{"compound": "CsSnO6I", "space_group": "#149", "method": "r2SCAN", "ΔH_f [eV atom⁻¹]": -1.18}
{"compound": "Zn5SSe3Te", "space_group": "#160", "system": "on the lattice of Sn5SSe3Te", "method": "r2SCAN", "average nearest-neighbour interatomic distance [angstrom]": 2.520, "average Zn-site bond length (6 nearest neighbors) [angstrom]": 2.999}
{"compound": "BaZnCd3", "space_group": "I4mm", "method": "MS1", "cell volume per atom [Å³/atom]": 26.7}
{"compound": "AgAlSn", "space_group": "#216", "system": "on the lattice of PtAlSn", "method": "PET-OMat-S (machine-learned potential)", "frequency of the lowest Γ-point optical mode (negative values denote imaginary frequencies) [cm⁻¹]": 167.2}
{"compound": "Hf2CSi", "space_group": "#194", "method": "HSE06", "bulk modulus B_0 [GPa]": 172}
{"compound": "c-BN", "system": "+1% biaxial strain in the (111) plane", "method": "GFN1-xTB (tight binding)", "strain energy E_s [meV per atom]": 3.753, "direction-averaged in-plane stress σ_ip (positive for tension) [GPa]": 10.01}
{"compound": "CoSi2", "space_group": "#140", "system": "at 6 GPa", "method": "PBEsol", "frequency of the lowest Γ-point optical mode (negative values denote imaginary frequencies) [cm⁻¹]": 180.4}
{"compound": "MgV2O6", "space_group": "C2/m", "method": "HSE06", "remark": "doubtful: this method may have relaxed the cell to another structure than the given one", "theoretical min. direct gap [eV]": 4.361}
{"compound": "HfZrV2Si2", "space_group": "#107", "method": "HSE06", "theoretical band gap E_g [eV]": 0.00}
{"compound": "antiperovskite Co4N", "system": "+2.4% biaxial strain in the (001) plane, other dimensions held", "method": "r2SCAN", "remark": "without LO-TO splitting", "maximum zone-center phonon frequency (no LO-TO splitting) [cm⁻¹]": 679}
{"compound": "WRe2O8", "space_group": "#164", "method": "LDA", "electronic density of states near the Fermi level (within about 0.4 eV) [states/eV per atom]": 0.340}
{"compound": "Bi3InSe6", "space_group": "#160", "method": "LDA", "ΔH_f [eV atom⁻¹]": -0.39}
{"compound": "Sr2MgAlIn2", "space_group": "Cm", "system": "+1.5% uniaxial strain along [010]", "method": "PET-OMAD-S (machine-learned potential)", "remark": "without LO-TO splitting", "maximum zone-center phonon frequency (no LO-TO splitting) [cm⁻¹]": 230}
{"compound": "Mg3CdTe4", "space_group": "#215", "method": "r2SCAN", "remark": "without LO-TO splitting", "maximum zone-center phonon frequency (no LO-TO splitting) [cm⁻¹]": 269}
{"compound": "NaZnAsO4", "space_group": "I-4", "method": "HSE06+BSE", "binding energy of the lowest Q = 0 exciton [eV]": 0.884, "E_opt (first bright exciton) [eV]": 4.387, "refractive index at 589 nm including excitonic effects": 1.755}
{"compound": "MoPt", "space_group": "#187", "system": "on the lattice of MoRu", "method": "r2SCAN+SOC", "electronic density of states near the Fermi level (within about 0.2 eV) [states/eV per atom]": 0.693, "average Fermi velocity [10⁵ m/s]": 6.036}
{"compound": "KNa2Bi", "space_group": "#225", "method": "PBEsol", "crystallographic density D_x [g/cc]": 4.054, "average nearest-neighbour interatomic distance [angstrom]": 3.394, "a-axis lattice constant [angstrom]": 7.839, "average Bi-site bond length (8 nearest neighbors) [angstrom]": 3.394}
{"compound": "PbB2ZrO6", "space_group": "R-3", "method": "PBEsol", "hole effective mass m_h* harmonically averaged over directions [m0]": 1.842, "Voigt–Reuss–Hill shear modulus [GPa]": 45.34, "E_Hill [GPa]": 119.8, "second-order elastic constant C11 [GPa]": 243.2, "second-order elastic constant C12 [GPa]": 89.74, "second-order elastic constant C13 [GPa]": 82.15}
{"compound": "YCu2Al3", "space_group": "#191", "method": "r2SCAN", "intrinsic resistivity at 300 K [uOhm cm]": 14.4}
{"compound": "Ag3TiF7", "space_group": "#160", "system": "+2% uniaxial strain along [11-20]", "method": "PBEsol", "theoretical min. direct gap [eV]": 1.420}
{"compound": "Ar", "space_group": "P63/mmc", "system": "at 3 GPa", "method": "r2SCAN+D3(BJ)", "cell volume per atom [Å³/atom]": 27.2}
{"compound": "ErCoCu", "space_group": "#74", "method": "PBEsol", "theoretical band gap E_g [eV]": 0.00}
{"compound": "YRu2P2", "space_group": "#139", "method": "r2SCAN", "a-axis lattice constant [angstrom]": 4.032, "unit cell dimension c [angstrom]": 9.567, "crystallographic density D_x [g/cc]": 7.537, "average nearest-neighbour interatomic distance [angstrom]": 2.490, "shortest P–neighbor distance in the first coordination shell [angstrom]": 2.339, "largest P–ligand distance in the first coordination shell [angstrom]": 2.413}
{"compound": "ZnIr2Ga", "space_group": "Fm-3m", "system": "on the lattice of ZnCo2Ga", "method": "MACE-MPA-0 (machine-learned potential)", "frequency of the lowest Γ-point optical mode (negative values denote imaginary frequencies) [cm⁻¹]": 207.2}